DFT results

pristine Co(0001), surface Co atom (bonded to 9 Co, and to I and Hf of the adsorbate; level with the adsorbate-free surface's top heavy atom; one of 2 alike) beside intact adsorbed HfI4, adsorption density 1.19 nm⁻² by r²SCAN ΔSCF on r²SCAN+rVV10 geometries (remark: its lab check passed, but had no case like this; its calibration, in a metal, may not carry over; about the mean of a spin-split line) => Co 2p3/2 BE (vs. E$_F$, one-point calibration to experiment) 778.30 eV